Simulation summary

Q: What does HSE06 on r²SCAN geometries give for an In atom (with a share of the trapped electrons; neighbours O at 2.17, 2.18, 2.23 and 2.28 Å; nearest metal In at 2.90 Å; 1.86 Å from the defect) at an O vacancy holding one H (charge -1; as H on metal; the missing O was bonded to 2 In and 1 Zn; nearest metals In at 1.8 Å, In at 1.9 Å, Zn at 2.2 Å, Ga at 2.8 Å and Ga at 3.0 Å) in amorphous InGaZnO4 (remark: such values missed their lab check, which had only other elements; a learned potential made the glass; the structure isn't a minimum in HSE06; it may ionize in a larger cell; metals trap two of the electrons, and in HSE06 such forms are almost never as stable as charge +1)?
A: The quadrupole coupling C_Q of ¹¹⁵In is 325 MHz and the field-gradient asymmetry η is 0.49.

Task: estimate the r2SCAN meta-GGA result for an In atom (bonded to 5 O; 3.27 Å from the defect) at an O vacancy (charge +2; the missing O was bonded to 1 In and 3 Zn; nearest metals Zn at 2.1 Å, Zn at 2.1 Å, In at 2.5 Å, Zn at 2.8 Å and In at 3.3 Å) in indium zinc oxide (amorphous, 1 In per 3 Zn) (remark: such values missed their lab check, which had only other elements; a learned potential made the glass).
Answer: quadrupole coupling C_Q of ¹¹⁵In -93 MHz and field-gradient asymmetry η 0.67

Task: estimate the r2SCAN meta-GGA result for an In atom (bonded to 5 O; 3.57 Å from the defect) at an O vacancy with one H 2.6 Å away (charge -1; as H on metal; the missing O was bonded to 1 In, 1 Ga and 2 Zn; the metals nearest to the vacant site are Ga at 1.6 Å, In at 1.7 Å, Zn at 2.2 Å, Zn at 2.3 Å and Zn at 3.6 Å) in non-crystalline In–Ga–Zn oxide with [In]:[Ga]:[Zn] = 2:1:1 (remark: such values missed their lab check, which had only other elements; a learned potential made the glass; metals trap two of the electrons, and in HSE06 such forms are almost never as stable as charge +1; the sign means little, as η is near 1).
Answer: quadrupole coupling C_Q of ¹¹⁵In -281 MHz and field-gradient asymmetry η 0.99

Task: estimate the LAK on r²SCAN geometries result for an In atom (bonded to 5 O; to 6 O without the defect; 2.49 Å from the defect) at an O vacancy with one H 3.3 Å away (charge -1; as H on metal; the missing O was bonded to 3 In and 1 Zn; the metals nearest to the vacant site are In at 1.8 Å, In at 1.9 Å, In at 2.0 Å, In at 3.4 Å and In at 3.5 Å) in indium zinc oxide (amorphous, 2 In per 1 Zn) (remark: such values missed their lab check, which had only other elements; a learned potential made the glass; metals trap two of the electrons, and in HSE06 such forms are almost never as stable as charge +1).
Answer: quadrupole coupling C_Q of ¹¹⁵In 185 MHz

Q: What does HSE06 on r²SCAN geometries give for an In atom (bonded to 6 O; 3.45 Å from the defect) at interstitial H (charge -1; as H on metal; nearest metals In at 1.7 Å, In at 3.1 Å, In at 3.1 Å, In at 3.2 Å and In at 3.5 Å) in non-crystalline In2O3 (remark: such values missed their lab check, which had only other elements; a learned potential made the glass; usually not the lowest form at this charge; includes a lasting rearrangement of the glass; the sign means little, as η is near 1)?
A: The quadrupole coupling C_Q of ¹¹⁵In is 133 MHz.

Task: estimate the r2SCAN meta-GGA result for an In atom (bonded to 5 O and 1 H; to 6 O without the defect; 2.05 Å from the defect) at an O vacancy holding one H (charge +1; as H on metal; the missing O was bonded to 2 In and 2 Ga; nearest metals Ga at 1.6 Å, In at 2.2 Å, In at 2.3 Å, Ga at 2.6 Å and Ga at 3.6 Å) in amorphous In-Ga oxide (In:Ga = 1:1) (remark: such values missed their lab check, which had only other elements; a learned potential made the glass).
Answer: quadrupole coupling C_Q of ¹¹⁵In -245 MHz and field-gradient asymmetry η 0.73

Q: What does HSE06 on r²SCAN geometries give for an In atom (bonded to 4 O; 3.28 Å from the defect) at an O vacancy with one H 3.6 Å away (charge -1; as H on metal; the missing O was bonded to 2 In, 1 Ga and 1 Zn; the metals nearest to the vacant site are Zn at 1.8 Å, In at 1.8 Å, Zn at 2.5 Å, In at 2.7 Å and In at 3.5 Å) in amorphous In-Ga-Zn oxide (In:Ga:Zn = 4:1:1) (remark: such values missed their lab check, which had only other elements; a learned potential made the glass; it may ionize in a larger cell; metals trap two of the electrons, and in HSE06 such forms are almost never as stable as charge +1)?
A: The quadrupole coupling C_Q of ¹¹⁵In is -169 MHz.

Q: What does r2SCAN meta-GGA give for an In atom (bonded to 5 O and 1 H; to 6 O without the defect; 2.14 Å from the defect) at an O vacancy holding one H (charge +1; as H on metal; the missing O was bonded to 4 In; nearest metals In at 2.0 Å, In at 2.3 Å, In at 2.4 Å, In at 2.5 Å and In at 3.3 Å) in indium gallium oxide (amorphous, 2 In per 1 Ga) (remark: such values missed their lab check, which had only other elements; a learned potential made the glass; includes a lasting rearrangement of the glass)?
A: The quadrupole coupling C_Q of ¹¹⁵In is -166 MHz and the field-gradient asymmetry η is 0.79.